{"formula": "RbGeVSe3", "sg": "No. 11", "xc": "r2SCAN+rVV10", "μ_0M [T]": 0.15}
{"formula": "Ir2MnGa", "sg": "No. 123", "xc": "r²SCAN", "ρλ along the worst axis [×10⁻¹⁶ Ω m²]": 32.2}
{"formula": "Ca(IO3)2·H2O", "sg": "No. 14", "xc": "r²SCAN", "band gap pressure coefficient [meV/GPa]": -20.2, "calculated band-gap deformation potential dE_g/d ln V [eV]": 0.70, "calculated logarithmic volume derivative of the minimum direct bandgap [eV]": 0.45, "bulk modulus [GPa]": 34.4}
{"formula": "RbClF6", "sg": "No. 148", "xc": "r2SCAN shifted to the HSE06 gap", "direct-transition absorption onset at α = 1 × 10⁴ cm⁻¹ [eV]": 4.63, "calculated absorption onset energy minus bandgap [eV]": 0.04, "direct-transition absorption onset at α = 10 × 10⁴ cm⁻¹ [eV]": 4.63, "direct-transition absorption coefficient α(589 nm) [per μm]": 0.00, "theoretical maximum power conversion efficiency of a 0.5 μm thick solar cell from direct absorption [%]": 0.0}